Calculations on the gas-phase reaction ZrMe4 + NH3 → ZrMe3(NH2) + CH4 with transition-state theory on ωB97M(2)//PBE0-D3(BJ) (remark: not checked against measurements; the barrier from the reactants' complex may be much higher) yield a base-10 logarithm of the per-molecule reaction rate in s⁻¹ at 200 °C and p(co-reactant) = 100 Pa of -0.7, a base-10 logarithm of the per-molecule reaction rate in s⁻¹ at 300 °C and p(co-reactant) = 100 Pa of 0.1 and a base-10 logarithm of the per-molecule reaction rate in s⁻¹ at 400 °C and p(co-reactant) = 100 Pa of 0.6.
With harmonic transition-state theory on rev-vdW-DF2, we obtain for C–H bond scission in adsorbed ethylcyclopentadienyl to give cyclo[C(CHCH3)CHCHCHCH]* + H* on Rh(211) (remark: this method missed its lab check on barriers) a log10 of the forward rate constant in s⁻¹ at 200 °C of 10.0, a log10 of the forward rate constant in s⁻¹ at 300 °C of 10.5, a log10 of the forward rate constant in s⁻¹ at 400 °C of 10.8 and a base-10 logarithm of the per-site reverse rate constant in s⁻¹ at 300 °C and unit coverages of 6.3.